First-principles data

[HISS] substitutional Sn on an Ga site with added H near the amorphous Al₂O₃/amorphous InGa₃Zn₂O₈ interface, 6.3 Å into the amorphous InGa3Zn2O8 from interface 1 (remark: one site in one model; one charge is only metastable; the glass itself may hold the carrier; includes a wider rearrangement of the stack; its depth differs with its charge; the same calculation in HSE06 missed its lab check): thermodynamic transition level ε(+2/0) relative to the valence band maximum of amorphous InGa₃Zn₂O₈ = 3.94 eV
[HISS] V_O + 2 F near the a-HfO₂/a-InGa₃Zn₂O₈ interface, 0.1 Å into the amorphous HfO2 from interface 2 (remark: one site in one model; includes a wider rearrangement of the stack; the same calculation in HSE06 missed its lab check): thermodynamic transition level ε(+2/0) relative to the valence band maximum of amorphous InGa₃Zn₂O₈ = 1.61 eV